GeO₂ with an amorphous structure, reaction Ge-O + CH3OH → Ge-OCH3 + H-O of one molecule with one Ge-O bond, one site chosen for a low-lying TS, d(Ge–O) = 1.75 Å, ∠Ge–O–Ge = 113°, 4 O on the attacked Ge, 2 Ge on the leaving O by PBE0-D3(BJ) on r2SCAN+rVV10 geometries (remark: a learned potential made the glass) → calculated Γ-point band gap of the cell before the molecule is introduced 5.89 eV, calculated Γ-point band gap of the supercell in the pre-reaction complex 5.69 eV
LaAlO₃ with an amorphous structure, reaction Al-O + H2 → Al-H + H-O of one molecule with one Al-O bond, attack on the Al of one AlO4 unit, at a 1.71 Å bond selected for a low-lying product, leaving O shared by 1 Al and 2 La at 128° and 130° to that bond by PBE0-D3(BJ) on r2SCAN+rVV10 geometries (remark: a learned potential made the glass; the molecule splits at another bond first; the attacked bond doesn't fully break) → calculated HOMO–LUMO gap of the product cell at Γ 5.99 eV
SrTiO₃ with an amorphous structure, reaction Sr-O + NH3 → Sr-NH2 + H-O of one molecule with one Sr-O bond, one scissile bond of 2.54 Å picked for a low-energy TS, attacked Sr centre bearing 6 O, departing O bearing 1 Ti and 3 Sr at 98°, 109° and 133° to the scissile bond by PBE0-D3(BJ) on r2SCAN+rVV10 geometries (remark: a learned potential made the glass; the attacked bond doesn't fully break) → calculated Eg(Γ) at the transition state 5.34 eV, calculated HOMO–LUMO gap of the product cell at Γ 5.24 eV
CaMgSi₂O₆ with an amorphous structure, reaction Si-O + HF → Si-F + H-O of one molecule with one Si-O bond, attack on the Si of one SiO5 unit, at a 1.91 Å bond selected for a low-lying product, leaving O shared by 2 Si and 1 Mg at 93° and 138° to that bond by PBE0-D3(BJ) on r2SCAN+rVV10 geometries (remark: a learned potential made the glass) → calculated Γ-point band gap of the cell before the molecule is introduced 6.59 eV
HfSiO₄ with an amorphous structure, reaction Si-O + CH3OH → Si-OCH3 + H-O of one molecule with one Si-O bond, for one 1.6 Å Si–O bond chosen for a low-energy transition state, attacked Si bonded to 4 O, leaving O bonded to 1 Si and 1 Hf with a bond angle of 151° by PBE0-D3(BJ) on r2SCAN+rVV10 geometries (remark: a learned potential made the glass) → calculated Γ-point band gap of the cell before the molecule is introduced 6.72 eV, calculated Γ-point band gap of the supercell in the pre-reaction complex 6.81 eV
BPSG dielectric containing three boron and two phosphorus atoms per 14 silicon atoms (represented by Si₂₈B₆P₄O₇₅), reaction B-O + HBr → B-Br + H-O of one molecule with one B-O bond, at a representative 1.38 Å B–O bond, attacked B coordinated by 3 O, leaving O by 1 B and 1 P, B–O–P angle 142° by PBE0-D3(BJ) on r2SCAN+rVV10 geometries (remark: the glass is a bond-switching model; a higher saddle may lie on the way) → calculated Eg(Γ) at the transition state 6.70 eV
Na₂Si₂O₅ with an amorphous structure, reaction Si-O + HF → Si-F + H-O of one molecule with one Si-O bond, at one 1.57 Å bond chosen for a low-energy saddle point, where the Si under attack has 4 O neighbours and the leaving O has 1 Si and 3 Na, its other bonds lying at 94°, 99° and 127° to this one by PBE0-D3(BJ) on r2SCAN+rVV10 geometries (remark: a learned potential made the glass; the attacked bond doesn't fully break; a higher saddle may lie on the way) → calculated Eg(Γ) at the transition state 5.99 eV
La₂O₃ with an amorphous structure, reaction La-O + NH3 → La-NH2 + H-O of one molecule with one La-O bond, at one representative 2.34 Å La–O bond, attacked La coordinated by 7 O, leaving O by 4 La at 96°, 102° and 102° to that bond by PBE0-D3(BJ) on r2SCAN+rVV10 geometries (remark: a learned potential made the glass) → calculated Γ-point band gap of the cell before the molecule is introduced 5.65 eV, calculated Γ-point band gap of the supercell in the pre-reaction complex 5.68 eV